compound	system	method	remark	pre-reaction coadsorption energy of the two molecules (negative values indicate binding) [eV]	E_rxn (non-interacting products minus non-interacting reactants) [eV]	energy change on forming the adsorbed products from the separated reactants [eV]	energy change on desorption of both gaseous product molecules [eV]
amorphous SiO2 with 4.1 OH per nm²	etch step (*O)SiF3 + HF(g) + iPrOH(g) → *OH + CH3(CH(CH3)(OH))(g) + SiF4(g) (HF breaking the last Si-O back bond, with iPrOH as the proton's relay; once the site has reacted with 2 HF), at the Si that starts bonded to F at 1.56, F at 1.57, F at 1.57 and O at 1.60 Å, whose 1.60 Å bond breaks, 1.45 nm² cell	HSE06-D3(BJ)//r2SCAN+rVV10	not checked against measurements; one patch of a glass that a learned potential made; one site of one small amorphous model; the surface is metastable, as it has a lower form	-1.29	-0.15	-0.75	0.60